compound & space group & theory & remark & ω$_{max}$(Γ) [cm⁻¹] \\
\hline
LaY3Sc4O12 & Pm & DFT (r2SCAN) & without LO-TO splitting & 667 \\
RhGaZn$_{3}$O$_{6}$ & R3m & DFT (r2SCAN) & without LO-TO splitting & 642 \\